DFT-LDA gives AlB5N4P2 (Cm, monoclinic) a calculated lowest direct bandgap of 1.180 eV.